Calculated properties

O-site N dopant in a-InGaZnO4 (3 K/ps quench), charge +1, as N bonded to an O, with O bonded to Ga at 1.87 Å, Zn at 2.03 Å, and N bonded to In at 2.16 Å, In at 2.19 Å, In at 2.22 Å | r²SCAN (remark: a learned potential made the glass) | O–N bond distance 1.506 Å | harmonic wavenumber of the highest localised defect vibration (host immobilised) 800 cm^-1 | Bader charge q_Bader of that O -0.91 e | Bader charge q_Bader of that N -0.84 e